DFT results

At the DFT (r2SCAN) level, VRhSb (F-43m) (at 7.5 GPa) shows an average volume per atom of 17.6 Å^3/atom.
At the DFT (PBEsol) level, ordered Mg₀.₂₅Cd₀.₂₅Zn₀.₅O (Cmmm) (remark: doubtful) shows a reciprocal of the direction-averaged inverse hole effective mass of 0.809 m_e.
According to hybrid DFT (HSE06), chalcopyrite ZnSnSb₂ has an average volume per atom of 31.7 Å^3/atom.
According to hybrid DFT (HSE06), V₂CrS₆ (P-31m) has an average DOS within approximately ±0.4 eV of the Fermi level of 0.248 states/eV per atom, a spin polarisation in the vicinity of the Fermi level of 84.10 % and a largest single-site spin moment (m_max) of 2.834 μB.
According to BEEF-vdW, FeSi-type RuGe (remark: without LO-TO splitting) has a highest Γ-point phonon frequency of 286 1/cm.
At the hybrid DFT (HSE06) level, LaYTe₂F₂ (P2/m) shows a maximum zone-centre phonon frequency ω_max of the modelled cell of 414.7 1/cm.
According to PET-MAD-S 1.6 (machine-learned potential), In₂Si₂S₃O₃ (P1) has a lowest optical phonon frequency at Γ (imaginary shown as negative) of 61.19 1/cm.
According to r2SCAN+rVV10, Rb₆ICl₅ (P-62m) has an electron effective mass m* of 0.42 m_e.
At the DFT (PBEsol) level, SrCdBiF (P4/nmm) (+2% uniaxial strain along [110]) (remark: without LO-TO splitting) shows a highest Γ-point phonon frequency of 219 1/cm.
According to hybrid DFT (HSE06), CsCuSe (Cmcm) (ε_[100] = +2.4%, uniaxial) has a calculated electronic band gap of 2.73 eV.
According to DFT (LDA), CsLi₂Sb (Amm2) has an E_form of -0.61 eV per atom.
At the DFT (LDA) level, ZnAl₄Sb₄S (R3m) (+1.12% shear, axes [0001] and [1-100]) shows a strain energy of 0.287 meV/atom and a shear stress of 0.308 GPa.
At the PET-MAD-S 1.6+D3(BJ) (machine-learned potential) level, Ca₃Cd₂Cu₂As₄ (P-3m1) ((11-20) plane strained biaxially by -1.5%) (remark: without LO-TO splitting) shows a highest Γ-point phonon frequency of 242 1/cm.
At the r2SCAN+rVV10 level, MoBiAs (Cmc2₁) shows an average volume per atom of 20.7 Å^3/atom.
According to DFT (r2SCAN), TiAu₂Zn (I4/mmm) (using the TiPd₂Zn cell parameters) has a resistivity–mean free path product in the basal plane of 12.16 10⁻¹⁶ Ω m² and a product of resistivity and electron mean free path along the c direction of 13.09 10⁻¹⁶ Ω m².
According to DFT (PBEsol), Y2BiO2 (I4/mmm) (+2.4% biaxial strain in the (100) plane) (remark: without LO-TO splitting) has a highest Γ-point phonon frequency of 531 1/cm.